| formula | system | method | remark | result |
|---|---|---|---|---|
| parallel bilayer of CdI2-type CaCl2 on InSe with its upper layer shifted 5/12 of the cell's long diagonal from AbbA AbC stacking | sites lettered from the bottom, anions in capitals, strained to a common lattice, AbbA BcA is at 1/3 | r2SCAN+rVV10 | not checked against measurements | energy relative to AbbA BcA stacking 8.59 meV per unit cell; interlayer spacing between the facing atomic planes 3.176 Å; electrostatic potential step (vacuum above minus below) 98.7 mV |
| parallel bilayer of CdBr2 on InSe with its upper layer shifted 5/6 of the cell's long diagonal from AbbA AbC stacking | sites lettered from the bottom, anions in capitals, strained to a common lattice, AbbA BcA is at 1/3 | r2SCAN+rVV10 | not checked against measurements | energy relative to AbbA BcA stacking 45.70 meV per unit cell; interlayer spacing between the facing atomic planes 3.590 Å; electrostatic potential step (vacuum above minus below) 37.2 mV |
| a parallel bilayer of SnSe2 on GaSe in AbbA CaB stacking | sites lettered from the bottom, anions in capitals, strained to a common lattice | HSE06-D3(BJ) on r2SCAN+rVV10 geometries | not checked against measurements; sensitive to the layer spacing, which this method didn't relax | energy relative to AbbA BcA stacking 4.81 meV per unit cell |